Relaxed structures from a DFT study of interstitial O near the interface of amorphous HfO2 on amorphous InGaZnO4

They can include metastable forms and reference structures, such as a clean host or a free molecule. Learned potentials proposed many of the starting structures, and made any amorphous part.

A periodic cell (Ga20Hf40In20O161Zn20, charge -2), relaxed in r2SCAN:
261
Lattice="11 0 0 0 11 0 0 0 26.3517" pbc="T T T"
O 7.809 0.912 0.106
O 6.034 8.361 0.142
In 1.673 9.251 0.244
O 4.36 5.707 0.329
O 5.135 0.047 0.479
O 3.442 8.261 0.619
In 9.479 2.068 0.895
Ga 1.037 4.185 0.89
Zn 5.264 1.992 1.007
O 0.126 7.947 0.993
O 10.775 5.49 1.21
Zn 6.964 7.446 1.638
O 7.578 9.661 1.621
O 7.012 5.354 1.665
Ga 8.921 5.404 1.667
In 9.681 9.414 1.829
In 4.838 9.512 1.831
O 0.732 10.273 1.866
In 1.925 0.988 1.969
Zn 7.261 0.499 2.142
O 0.826 2.765 2.149
In 3.65 6.558 2.131
O 2.054 5.223 2.164
O 3.709 2.099 2.265
O 8.803 7.25 2.286
O 6.622 2.345 2.404
Ga 0.63 6.696 2.414
O 9.223 3.72 2.538
O 9.207 0.907 2.703
O 5.315 7.677 2.796
Zn 6.21 4.143 2.936
O 3.214 10.389 2.874
O 1.987 7.809 2.977
Zn 3.011 3.681 3.079
O 5.853 10.762 3.46
O 4.585 4.835 3.621
Ga 1.608 9.541 3.562
Zn 4.278 0.868 3.745
Zn 8.225 2.492 3.797
In 0.081 3.976 3.797
O 10.733 6.05 3.934
O 10.261 9.227 3.907
O 1.22 0.531 4.121
In 9.136 7.416 4.47
In 10.181 0.313 4.563
O 7.609 5.866 4.593
O 1.97 3.838 4.745
In 5.752 7.006 4.727
Ga 6.86 10.235 4.886
O 3.632 6.764 5.037
O 7.258 8.492 4.982
O 10.156 2.666 5.145
O 6.874 3.123 5.12
O 8.2 0.514 5.283
O 3.769 1.636 5.436
O 2.006 9.34 5.443
In 3.592 4.756 5.645
Ga 7.237 4.709 5.952
In 2.007 0.585 6.083
Zn 5.472 2.071 6.059
Ga 2.97 7.97 6.197
O 6 0 6.368
O 5.601 5.475 6.418
O 9.843 7.524 6.51
O 10.951 10.732 6.505
Zn 0.337 8.774 6.725
O 4.715 8.426 6.796
Ga 10.642 3.048 6.883
Ga 7.757 0.93 7.077
O 0.042 4.748 7.469
O 8.312 4.88 7.454
O 1.78 7.433 7.484
Ga 4.859 10.107 7.503
O 0.998 1.921 7.598
Ga 9.739 6.092 7.594
O 6.476 2.184 7.742
O 9.206 2.153 7.739
O 3.207 4.459 7.678
Zn 5.573 6.924 7.73
O 3.122 10.7 7.708
Zn 1.693 5.611 8.149
O 8.463 10.608 8.158
In 10.416 0.409 8.446
O 7.202 7.26 8.709
In 7.836 3.416 8.937
O 0.57 9.553 8.857
Zn 2.057 2.31 9.123
O 5.724 10.381 9.088
Ga 4.213 4.521 9.296
O 4.531 6.415 9.293
O 10.262 6.678 9.343
In 7.565 9.177 9.287
Ga 2.352 9.984 9.255
Zn 5.544 1.381 9.444
O 3.967 2.659 9.556
O 6.12 4.45 10.047
O 3.634 8.887 9.973
Ga 10.892 8.338 10.076
O 2.387 5.426 10.162
O 2.173 0.467 10.283
O 7.215 1.937 10.318
O 10.117 0.958 10.422
O 9.026 3.963 10.614
In 6.353 6.574 10.566
Ga 3.157 7.148 10.551
O 9.277 9.045 10.643
Ga 9.64 5.688 10.783
O 1.389 2.772 10.928
Ga 4.922 9.86 11.046
O 1.389 7.933 11.089
O 6.488 8.77 11.117
O 5.095 0.68 11.316
In 8.359 0.631 11.397
Zn 0.676 0.644 11.558
In 3.415 1.835 11.55
O 8.204 6.439 11.629
Zn 6.789 3.332 11.715
Ga 1.723 4.416 11.661
O 10.996 5.218 11.929
O 4.563 6.752 11.901
O 3.545 3.917 12.121
In 9.872 3.256 12.48
In 8.605 8.457 12.592
O 0.298 9.999 12.59
O 4.19 9.424 12.709
O 7.973 2.18 12.921
Ga 4.499 5.217 12.887
Ga 1.072 8.373 12.969
O 8.164 10.522 13.1
O 10.848 1.611 13.203
O 6.229 4.537 13.166
O 2.713 1.047 13.335
O 10.412 7.513 13.391
Zn 5.493 8.223 13.354
O 2.011 6.73 13.451
O 1.251 3.972 13.575
Zn 7.789 5.804 13.72
O 7.189 7.61 13.8
O 9.401 4.635 14.023
Zn 10.335 10.789 13.999
Hf 0.239 5.745 14.146
Zn 3.362 10.35 14.144
Hf 1.514 2.177 14.461
Hf 7.528 1.034 14.69
O 4.268 5.537 14.707
O 1.891 8.914 14.724
O 5.742 2.33 15.096
Hf 3.007 7.164 15.24
O 4.702 8.265 15.2
Hf 5.697 4.29 15.407
O 0.774 0.406 15.534
O 9.094 10.99 15.474
O 7.35 5.294 15.743
O 6.149 10.937 15.708
O 8.527 2.435 15.78
O 2.964 2.693 15.837
O 1.666 5.672 15.83
O 0.185 2.908 15.886
O 10.225 6.061 15.941
O 3.486 10.771 16.05
Hf 9.211 4.34 16.267
Hf 4.585 1.357 16.553
O 7.579 8.436 16.617
Hf 10.147 1.287 16.672
Hf 5.79 9.132 16.656
Hf 1.354 9.79 16.68
O 10.872 8.334 17.018
O 2.451 7.886 17.105
O 5.396 4.282 17.336
Hf 0.647 6.484 17.445
Hf 1.797 3.409 17.462
O 10.854 4.304 17.715
O 5.148 7.442 17.783
O 10.503 10.641 17.823
Hf 9.047 8.937 17.882
O 8.282 4.624 18.026
O 5.902 1.517 18.077
Hf 6.657 6.077 18.092
O 3.496 2.328 18.287
O 2.306 10.287 18.309
O 1.057 1.879 18.417
O 9.335 2.003 18.374
O 2.106 5.205 18.546
O 5.122 9.928 18.49
O 7.983 10.504 18.564
O 8.119 7.306 18.87
Hf 3.531 8.531 18.982
Hf 5.303 3.256 19.234
O 10.589 6.177 19.209
Hf 9.738 3.836 19.39
Hf 2.561 0.88 19.644
O 5.771 5.377 19.639
O 1.632 7.813 19.617
Hf 6.279 0.179 19.732
Hf 9.615 0.441 19.702
O 9.956 8.939 19.843
O 6.977 2.833 20.237
O 4.651 1.333 20.385
Hf 1.318 5.798 20.373
O 0.549 0.216 20.519
Hf 9.254 7.016 20.581
O 4.212 7.592 20.585
O 3.011 9.967 20.57
O 0.448 4.018 20.671
O 8.758 5.013 20.704
O 9.716 2.217 20.813
O 4.149 3.846 20.795
O 8.023 0.19 20.953
Hf 0.784 9.18 21.006
O 2.289 2.001 21.358
O 5.932 9.88 21.362
Hf 4.585 5.755 21.577
O 0.072 7.062 21.668
O 7.8 7.835 21.681
Hf 0.403 2.222 21.922
Hf 7.631 3.732 21.953
O 2.459 5.928 21.985
O 6.423 5.329 22.177
Hf 4.165 2.352 22.333
Hf 4.146 9.233 22.254
Hf 7.828 9.745 22.402
O 10.08 9.714 22.358
O 2.051 8.678 22.515
O 4.051 0.228 22.821
O 6.206 2.524 22.935
O 4.913 7.35 23.034
O 4.127 4.298 23.224
O 8.825 2.714 23.341
O 8.554 5.245 23.305
O 0.627 0.75 23.433
Hf 7.231 6.827 23.451
Hf 1.468 6.968 23.467
O 0.454 3.339 23.586
O 8.989 7.767 24.044
O 6.766 8.9 23.997
O 8.435 10.997 24.018
O 3.249 2.089 24.271
Hf 10.361 10.325 24.313
Hf 9.731 4.254 24.541
O 0.062 5.937 24.548
O 3.872 9.269 24.48
O 6.05 0.349 24.598
Hf 7.36 1.884 24.574
O 2.904 6.356 24.685
O 0.631 8.665 24.79
Hf 4.08 0.224 24.874
O 6.059 5.995 24.891
Hf 1.192 1.964 25.039
Hf 3.938 4.322 25.194
Hf 4.593 7.436 25.249
Hf 9.996 7.305 25.642
O 10.715 0.733 25.831
O 5.521 3.112 25.773
O 8.245 3.342 25.753
Hf 7.205 9.98 25.797
O 9.253 9.358 26.007
O 2.341 0.373 26.135
O 10.819 3.243 26.078
O 2.309 3.553 26.073
O 8.763 5.788 26.053
Zn 6.81 4.735 26.179

A periodic cell (Ga20Hf40In20O161Zn20, charge -1, net moment 1 μB), relaxed in r2SCAN:
261
Lattice="11 0 0 0 11 0 0 0 26.3517" pbc="T T T"
O 7.843 0.812 0.07
O 5.954 8.384 0.117
In 1.678 9.318 0.236
O 4.234 5.738 0.411
O 5.079 0.095 0.506
O 3.381 8.266 0.678
In 9.483 2.062 0.854
Ga 1.054 4.241 0.881
Zn 5.258 2.006 1.039
O 10.824 5.652 1.09
O 0.158 8.057 1.117
Zn 6.955 7.413 1.573
O 7.63 9.604 1.565
O 7 5.313 1.659
Ga 8.915 5.356 1.742
In 4.827 9.514 1.814
In 9.72 9.571 1.832
O 0.773 10.336 1.88
In 1.964 1.028 1.97
Zn 7.257 0.479 2.053
O 0.875 2.812 2.147
O 8.823 7.22 2.147
O 1.992 5.238 2.246
O 3.739 2.116 2.307
In 3.644 6.542 2.27
O 6.706 2.354 2.362
O 9.291 3.693 2.524
Ga 0.654 6.736 2.467
O 9.249 0.828 2.632
O 5.35 7.694 2.79
O 3.237 10.403 2.892
Zn 6.192 4.121 2.966
Zn 2.982 3.667 3.115
O 1.999 7.825 3.073
O 5.891 10.777 3.408
O 4.554 4.827 3.606
Ga 1.636 9.583 3.577
Zn 4.304 0.854 3.763
Zn 8.229 2.465 3.792
In 0.125 3.97 3.821
O 10.662 6.027 3.876
O 10.264 9.252 3.895
O 1.239 0.569 4.129
In 9.147 7.461 4.434
In 10.203 0.34 4.571
O 7.622 5.934 4.561
O 1.98 3.856 4.803
In 5.79 7.109 4.753
Ga 6.893 10.299 4.85
O 6.841 3.206 5.046
O 3.664 6.799 4.994
O 7.314 8.564 4.958
O 10.16 2.671 5.14
O 8.204 0.616 5.233
O 3.786 1.647 5.431
O 2.023 9.381 5.457
In 3.627 4.797 5.644
Ga 7.255 4.765 5.915
Zn 5.479 2.126 6.041
In 2.022 0.614 6.096
Ga 2.987 7.991 6.169
O 6.022 0.033 6.336
O 5.625 5.537 6.389
O 9.872 7.532 6.476
O 10.954 10.748 6.499
Zn 0.355 8.789 6.729
O 4.747 8.451 6.75
Ga 10.648 3.059 6.886
Ga 7.762 0.961 7.064
O 8.329 4.897 7.417
O 0.057 4.761 7.452
O 1.808 7.434 7.454
Ga 4.881 10.134 7.472
O 1.002 1.932 7.602
Ga 9.758 6.109 7.571
O 6.481 2.225 7.706
O 9.209 2.17 7.734
O 3.243 4.485 7.667
Zn 5.565 6.949 7.739
O 3.144 10.718 7.706
Zn 1.709 5.616 8.135
O 8.467 10.614 8.111
In 10.415 0.414 8.439
O 7.204 7.272 8.699
O 0.588 9.558 8.838
In 7.831 3.449 8.915
Zn 2.047 2.309 9.141
O 5.736 10.405 9.062
Ga 2.368 10 9.249
Ga 4.209 4.537 9.303
O 4.527 6.438 9.293
O 10.268 6.685 9.325
In 7.568 9.193 9.262
Zn 5.527 1.398 9.427
O 3.958 2.672 9.562
O 6.114 4.471 10.038
O 3.64 8.903 9.981
Ga 10.898 8.347 10.06
O 2.396 5.423 10.157
O 2.17 0.477 10.281
O 7.201 1.958 10.278
O 10.109 0.961 10.41
O 9.023 3.975 10.594
In 6.349 6.594 10.561
Ga 3.155 7.158 10.551
O 9.279 9.051 10.614
Ga 9.64 5.699 10.767
O 1.375 2.773 10.941
O 1.388 7.931 11.078
O 6.492 8.784 11.099
Ga 4.926 9.868 11.055
O 5.095 0.689 11.309
In 8.333 0.649 11.361
Zn 0.665 0.649 11.552
In 3.411 1.84 11.561
O 8.202 6.445 11.617
Zn 6.776 3.352 11.691
Ga 1.714 4.421 11.662
O 10.989 5.222 11.921
O 4.559 6.763 11.902
O 3.527 3.922 12.138
In 9.856 3.259 12.463
In 8.586 8.459 12.558
O 0.294 9.994 12.57
O 4.202 9.439 12.724
O 7.941 2.186 12.888
Ga 4.489 5.227 12.886
Ga 1.059 8.366 12.959
O 8.127 10.526 13.05
O 10.808 1.602 13.199
O 6.218 4.543 13.162
O 2.684 1.048 13.337
O 2.002 6.723 13.441
O 10.396 7.515 13.381
Zn 5.488 8.229 13.374
O 1.214 3.961 13.585
Zn 7.78 5.811 13.725
O 7.189 7.619 13.798
O 9.384 4.628 14.016
Zn 10.286 10.767 13.953
Hf 0.218 5.747 14.136
Zn 3.331 10.349 14.142
Hf 1.471 2.164 14.461
Hf 7.464 1.02 14.638
O 4.258 5.53 14.711
O 1.874 8.903 14.721
O 5.687 2.306 15.07
Hf 2.992 7.157 15.236
O 4.695 8.252 15.218
Hf 5.687 4.271 15.389
O 9.02 10.95 15.416
O 0.721 0.379 15.521
O 8.463 2.416 15.731
O 7.337 5.277 15.744
O 6.112 10.912 15.7
O 1.644 5.679 15.815
O 2.909 2.662 15.855
O 0.128 2.867 15.905
O 10.2 6.043 15.937
O 3.432 10.761 16.056
Hf 9.197 4.312 16.258
Hf 4.552 1.335 16.546
Hf 10.06 1.237 16.595
O 7.555 8.346 16.669
Hf 5.789 9.112 16.669
Hf 1.339 9.78 16.679
O 10.849 8.318 17.044
O 2.432 7.878 17.108
O 5.383 4.26 17.321
Hf 0.63 6.463 17.432
Hf 1.77 3.375 17.49
O 10.859 4.314 17.701
O 5.116 7.435 17.806
O 10.48 10.638 17.803
Hf 9.027 8.897 17.919
O 8.282 4.629 18.027
O 5.891 1.502 18.068
Hf 6.641 6.07 18.078
O 9.328 2.025 18.307
O 3.487 2.291 18.281
O 2.274 10.277 18.327
O 2.101 5.183 18.545
O 5.106 9.924 18.494
O 7.97 10.492 18.53
O 1.046 1.912 18.555
O 8.067 7.293 18.944
Hf 3.524 8.519 18.983
Hf 5.278 3.241 19.213
O 10.579 6.155 19.216
Hf 9.748 3.832 19.371
Hf 9.636 0.468 19.636
O 5.747 5.352 19.621
O 1.624 7.8 19.628
Hf 6.279 0.183 19.718
Hf 2.561 0.866 19.664
O 9.922 8.918 19.879
O 6.934 2.792 20.243
O 4.63 1.306 20.387
Hf 1.316 5.782 20.369
O 0.501 0.167 20.564
Hf 9.242 6.959 20.599
O 4.2 7.584 20.607
O 2.999 9.945 20.587
O 0.437 4.022 20.697
O 8.749 4.968 20.724
O 9.727 2.213 20.756
O 4.107 3.827 20.772
O 8.059 0.193 20.904
Hf 0.777 9.145 21.001
O 2.271 1.971 21.383
O 5.963 9.845 21.361
Hf 4.527 5.717 21.55
O 0.064 7.036 21.673
Hf 0.382 2.232 21.917
Hf 7.589 3.715 21.939
O 7.941 7.757 21.874
O 2.442 5.939 21.988
O 6.351 5.288 22.162
Hf 4.147 2.331 22.334
Hf 4.134 9.23 22.261
Hf 7.884 9.748 22.336
O 2.028 8.682 22.542
O 10.071 9.55 22.483
O 4.072 0.208 22.831
O 6.193 2.472 22.947
O 4.943 7.362 23.08
O 4.084 4.272 23.206
O 8.836 2.713 23.266
O 0.643 0.776 23.44
O 8.442 5.257 23.364
Hf 7.018 6.756 23.509
Hf 1.404 6.981 23.466
O 0.46 3.365 23.582
O 8.508 0.027 23.944
O 6.99 8.865 23.957
O 3.269 2.075 24.284
Hf 10.424 10.362 24.333
Hf 7.395 1.772 24.512
Hf 9.696 4.227 24.508
O 10.903 6.034 24.503
O 3.85 9.255 24.512
O 6.095 0.217 24.599
O 2.822 6.342 24.684
O 0.603 8.6 24.845
Hf 4.11 0.21 24.898
O 5.828 5.809 24.917
Hf 1.223 2.019 25.042
Hf 3.996 4.324 25.19
O 8.199 7.293 25.167
Hf 4.451 7.392 25.363
O 8.244 3.207 25.698
O 5.507 3.081 25.8
Hf 7.289 9.87 25.782
O 10.742 0.786 25.854
Hf 10.078 7.195 25.942
O 9.362 9.346 25.91
O 2.344 0.387 26.124
O 10.831 3.304 26.078
O 2.332 3.583 26.082
O 8.855 5.502 26.106
Zn 6.84 4.639 26.183

A periodic cell (Ga20Hf40In20O161Zn20), relaxed in r2SCAN:
261
Lattice="11 0 0 0 11 0 0 0 26.3517" pbc="T T T"
O 7.91 1.074 0.029
O 6.06 8.421 0.065
In 1.735 9.343 0.22
O 4.398 5.741 0.418
O 5.193 0.117 0.457
Ga 0.881 4.332 0.703
O 3.45 8.294 0.655
O 10.422 5.634 0.79
In 9.64 2.02 0.86
Zn 5.176 2.054 0.987
O 0.199 7.986 1.101
O 7.612 9.793 1.498
O 7.261 5.515 1.596
Zn 6.985 7.573 1.581
In 4.839 9.61 1.813
O 0.76 10.308 1.829
In 1.89 1.054 1.93
In 9.698 9.58 1.863
Zn 7.272 0.632 1.994
O 0.723 2.845 1.985
O 1.865 5.378 1.956
Ga 9.063 5.642 2.117
O 3.637 2.172 2.224
In 3.678 6.633 2.197
O 8.789 7.528 2.339
O 6.515 2.409 2.385
O 9.345 3.73 2.403
Ga 0.692 6.794 2.442
O 9.284 0.771 2.586
O 5.38 7.812 2.785
Zn 3.042 3.847 2.876
Zn 6.348 4.32 2.865
O 3.212 10.458 2.855
O 2.002 7.855 3.109
O 4.608 4.944 3.418
O 5.855 10.921 3.415
O 8.446 3.852 3.581
O 10.463 5.92 3.566
Ga 1.596 9.633 3.582
Zn 4.212 0.963 3.754
In 0.156 3.871 3.83
O 10.334 9.31 3.936
O 1.216 0.588 4.083
Zn 7.56 2.213 4.086
In 9.101 7.632 4.534
In 10.166 0.435 4.565
O 2.076 4.076 4.551
O 7.576 6.1 4.634
In 5.763 7.264 4.786
O 3.662 6.848 4.921
Ga 6.777 10.399 4.88
O 7.292 8.71 5.03
O 10.416 2.575 5.226
O 8.12 0.719 5.253
O 6.441 3.311 5.269
O 3.651 1.666 5.448
In 3.73 4.835 5.545
O 2.012 9.414 5.456
Ga 7.182 4.856 5.931
In 1.943 0.596 6.114
Ga 2.97 8 6.128
Zn 5.202 2.176 6.327
O 5.94 0.103 6.38
O 5.587 5.691 6.383
O 9.923 7.498 6.467
O 10.899 10.746 6.484
O 4.725 8.495 6.712
Zn 0.369 8.8 6.758
Ga 10.636 3.039 6.978
Ga 7.668 0.98 7.137
O 0.063 4.759 7.444
O 8.311 4.891 7.401
O 1.814 7.411 7.412
Ga 4.832 10.146 7.512
O 3.297 4.453 7.57
Ga 9.745 6.087 7.588
O 0.962 1.887 7.681
O 9.145 2.174 7.747
O 3.097 10.719 7.734
O 6.405 2.215 7.82
Zn 5.519 7.026 7.777
Zn 1.754 5.581 8.075
O 8.418 10.593 8.084
In 10.363 0.387 8.44
O 7.18 7.272 8.711
O 0.567 9.534 8.829
In 7.784 3.471 8.946
O 5.714 10.392 9.085
Zn 2.017 2.244 9.205
Ga 4.191 4.517 9.268
O 4.489 6.426 9.279
O 10.228 6.681 9.327
In 7.541 9.188 9.291
Ga 2.344 9.979 9.279
Zn 5.499 1.377 9.513
O 3.919 2.661 9.58
O 6.085 4.465 10.024
O 3.625 8.883 9.994
O 2.383 5.373 10.107
Ga 10.874 8.331 10.068
O 2.158 0.443 10.326
O 7.185 1.958 10.322
O 10.089 0.928 10.409
Ga 3.133 7.122 10.543
O 9.035 3.964 10.581
In 6.317 6.576 10.573
O 9.258 9.04 10.617
Ga 9.625 5.692 10.781
O 1.325 2.738 10.979
O 1.375 7.899 11.063
O 6.466 8.754 11.116
Ga 4.897 9.827 11.101
In 8.325 0.638 11.384
O 5.059 0.654 11.354
Zn 0.638 0.605 11.57
In 3.386 1.826 11.603
Ga 1.696 4.402 11.642
O 8.175 6.424 11.627
Zn 6.753 3.318 11.729
O 10.998 5.222 11.905
O 4.529 6.732 11.887
O 3.482 3.905 12.157
In 9.875 3.224 12.441
In 8.57 8.435 12.565
O 0.265 9.939 12.56
O 4.191 9.384 12.77
O 7.939 2.16 12.906
Ga 4.452 5.215 12.894
Ga 1.05 8.32 12.955
O 8.057 10.487 13.037
O 6.181 4.521 13.145
O 10.767 1.541 13.2
O 2.64 0.996 13.343
O 2.008 6.685 13.432
O 10.382 7.48 13.361
Zn 5.501 8.232 13.459
O 1.158 3.907 13.587
Zn 7.759 5.78 13.709
O 7.199 7.608 13.846
O 9.384 4.595 13.978
Zn 10.274 10.7 13.963
Hf 0.219 5.721 14.121
Zn 3.281 10.304 14.154
Hf 1.425 2.114 14.463
Hf 7.422 0.964 14.623
O 4.256 5.51 14.72
O 1.841 8.849 14.728
O 5.653 2.253 15.057
Hf 2.986 7.134 15.254
O 4.706 8.214 15.304
Hf 5.672 4.23 15.393
O 8.966 10.869 15.391
O 0.671 0.312 15.507
O 8.428 2.351 15.716
O 7.345 5.198 15.671
O 6.085 10.827 15.713
O 2.88 2.614 15.834
O 1.646 5.653 15.813
O 0.086 2.791 15.921
O 10.195 6.014 15.903
O 3.349 10.725 16.053
Hf 9.195 4.259 16.184
Hf 4.526 1.257 16.514
Hf 10.002 1.153 16.563
Hf 1.314 9.736 16.704
Hf 5.846 9.032 16.751
O 7.524 8.044 16.904
O 2.407 7.853 17.122
O 10.809 8.261 17.108
O 5.382 4.277 17.325
Hf 0.603 6.414 17.428
Hf 1.774 3.354 17.467
O 10.895 4.34 17.637
O 10.494 10.603 17.81
O 8.315 4.609 17.947
O 5.098 7.404 17.89
O 5.864 1.474 18.019
Hf 6.759 6.105 18.121
Hf 9.046 8.756 18.112
O 3.478 2.274 18.249
O 9.335 1.98 18.284
O 2.255 10.266 18.341
O 2.125 5.144 18.535
O 5.112 9.925 18.496
O 7.967 10.404 18.534
O 1.032 1.987 18.65
Hf 3.558 8.502 18.989
Hf 5.228 3.217 19.138
O 8.13 7.183 19.172
Hf 9.841 3.776 19.285
O 10.603 6.133 19.297
Hf 9.685 0.421 19.625
Hf 6.323 0.255 19.719
Hf 2.569 0.845 19.668
O 5.853 5.295 19.677
O 1.679 7.773 19.665
O 9.987 8.934 19.951
O 6.857 2.515 20.15
O 4.574 1.279 20.355
Hf 1.399 5.766 20.351
O 8.649 4.785 20.512
O 0.528 0.168 20.594
O 4.28 7.599 20.631
O 3.015 9.93 20.593
O 9.713 2.202 20.732
O 0.434 4.041 20.712
O 4.169 3.835 20.768
O 8.119 0.177 20.897
Hf 9.274 6.695 20.884
Hf 0.809 9.121 21.008
O 2.282 1.999 21.369
O 5.998 9.924 21.413
Hf 4.692 5.726 21.56
Hf 7.558 3.554 21.716
O 0.177 7.026 21.724
O 7.917 7.827 21.834
Hf 0.39 2.244 21.857
O 2.569 5.933 21.959
Hf 4.195 9.233 22.231
Hf 4.14 2.341 22.298
O 6.525 5.212 22.26
Hf 7.907 9.778 22.358
O 10.083 9.544 22.537
O 2.094 8.694 22.573
O 4.053 0.234 22.819
O 8.961 5.628 22.834
O 6.182 2.437 22.864
O 5.093 7.398 23.065
O 8.769 2.87 23.198
O 4.165 4.291 23.192
O 0.626 0.815 23.427
Hf 1.558 6.963 23.415
O 0.442 3.4 23.507
Hf 7.258 6.731 23.538
O 8.53 0.13 23.975
O 7.256 8.78 24.078
O 3.271 2.124 24.271
Hf 9.713 4.422 24.304
Hf 10.413 10.413 24.328
Hf 7.352 1.996 24.529
O 0.112 6.029 24.538
O 3.965 9.278 24.487
O 6.135 0.323 24.556
O 2.962 6.341 24.684
Hf 4.139 0.249 24.85
O 5.893 5.853 24.853
O 0.638 8.646 24.852
Hf 1.233 2.061 24.977
Hf 4.007 4.369 25.157
O 8.507 6.418 25.22
Hf 4.589 7.434 25.296
O 8.208 3.657 25.492
O 5.556 3.093 25.742
Hf 10.19 7.304 25.8
Hf 7.282 10.024 25.753
O 10.843 0.768 25.89
O 10.738 3.317 25.912
O 9.313 9.275 25.871
O 2.268 3.689 25.997
O 2.41 0.406 26.107
Zn 6.84 4.831 26.203
